dissociation of adsorbed SiI$_3$N(CH$_3$)$_2$ into adsorbed SiI$_2$N(CH$_3$)$_2$ and adsorbed I on the Si-terminated (021) surface of ZrSi$_2$ (c < a < b setting)
functional: optB88-vdW//rev-vdW-DF2
remark: not checked against measurements
ΔE of reaction with adsorbates at infinite separation: -1.62 eV

decomposition of CH$_2$C(O)CHCCH* to CH$_2$CCHCCH* + O* on the Al/Ir termination of IrAl(110) in the presence of preadsorbed aluminum (11.7 atoms/nm²), A = 1.02 nm²
functional: RPBE//rev-vdW-DF2
remark: not checked against measurements; the surface itself rearranges; an adsorbed state may be short-lived
ΔE of reaction with adsorbates at infinite separation: -0.57 eV